Simulation summary

PET-OMat-S (machine-learned potential) predicts that tetragonal AlCu2Sc3 (space group No. 123) has an elastic constant C44 of 61.35 GPa, a Poisson's ratio from the Hill-averaged bulk and shear moduli of 0.291, a polycrystalline longitudinal sound velocity of 5.529 km/s, an aggregate shear-wave velocity VS of 3.002 km/s and a Debye characteristic temperature from elastic data of 380.8 K.
HSE06+D3(BJ) gives tetragonal BiTi (space group No. 129) a theoretical band gap of 0.00 eV.
DFT-r2SCAN predicts that a ruthenium atom occupying a niobium lattice site (RuNb) (next to 2 Au and 12 Nb) in tetragonal Au2Nb3 (space group No. 139) (site fraction 1/15) has an a of 3.381 Å, a lattice constant c of 15.28 Å, a doped-site bond distance d_avg, averaged over the 14 nearest neighbours of 3.006 Å and an atomic volume change ΔΩ/Ω0 of -1.268 %.
mBEEF predicts that a neutral vacancy on the gallium sublattice (VGa) (site 3 of 4) in triclinic ordered Ga0.8Al0.2P0.4As0.6 (space group No. 1) (30-atom cell, chemical potentials of the pure elements) (remark: doubtful: it includes the strain energy of another functional's geometry) has an E_f of 4.42 eV.
DFT-HSE06 predicts that a neutral vacancy on the lead sublattice (VPb) in monoclinic HgPbBaO2Br2 (space group No. 8) (28 atoms/cell) has an average nearest-neighbor outward relaxation at the defect site of 0.358 Å and a largest displacement magnitude among host-lattice atoms of 0.551 Å.
MGGAC predicts that tetragonal Al2ZnAg9 (space group No. 123) has a DOS near EF (about ±0.4 eV) of 0.283 states/eV per atom.
DFT-r2SCAN gives neutral antisite calcium on the germanium sublattice (CaGe) in monoclinic CaGeO3 (space group No. 15) (40 atoms/cell) (remark: doubtful: two programs disagree under PBEsol) a total magnetization of the cell of 2 Bohr magnetons.
DFT-HSE06 gives the (110) surface of MgYNiCu (space group F-43m) (4.6 Å film) (remark: doubtful: the k-mesh, or the interpolation on it, may be too coarse) a DOS near EF (about ±0.2 eV) of 0.512 states/eV per atom.
HISS predicts that a sheet of Mo4S5Se2Te (space group Pm) (3 layers) has an electron effective mass of 0.44 m_0.
DFT-PBEsol predicts that monoclinic BaSeS (space group No. 9) has an avg. NN distance (S) of 2.283 Å and an avg. NN distance (Se) of 2.283 Å.
rVV10 gives monoclinic ordered MoS0.5SeTe0.5 (space group No. 8) (remark: without LO-TO splitting) a highest-frequency Γ mode without LO–TO splitting of 372 cm⁻¹.
MACE-MPA-0 (machine-learned potential) predicts that MnRuBiP3 (space group Pm) has a formation enthalpy of -0.23 eV/atom.
r2SCAN+rVV10 predicts that a mercury atom occupying a gallium lattice site (HgGa) (site 2 of 4) in trigonal ordered Ga0.5Al0.5Te0.125Se0.875 (space group No. 156) (site fraction 1/16) (remark: doubtful: the moment doesn't fit the electron count, so bands are partly filled on this k-mesh) has a total magnetization of the cell of 0.558 Bohr magnetons and a maximum local spin moment of 0.039 Bohr magnetons.
DFT-HSE06 predicts that monoclinic NbTa2Sc3C6 (space group No. 12) has a theoretical band gap of 0.00 eV.
DFT-r2SCAN gives the rhombohedral Co3Rh2 (11-20) surface (space group No. 166) (t_film = 10.3 Å) a WF of 4.40 eV.
DFT-r2SCAN predicts that the trigonal RhCsSe2 (11-20) surface (space group No. 164) (t_film = 9.7 Å) has a ⟨dNN⟩ of 2.701 Å, a film thickness measured between the outermost atomic centers of 9.630 Å and a minimum atomic pair distance r_min of 2.362 Å.